| Compound | System | Theory | Mean length of the Mn–ammine bonds [angstrom] | Average Mn–OH₂ bond length [angstrom] | Number of H-bonds donated by the solute to the outer waters | Number of H-bonds accepted from outer-shell waters |
|---|---|---|---|---|---|---|
| Mn(NH3)(H2O)5³⁺ (aq) | octahedral, S = 2 | B3LYP-D4/C-PCM with 12 explicit outer waters | 2.015 | 2.067 | 11 | 2 |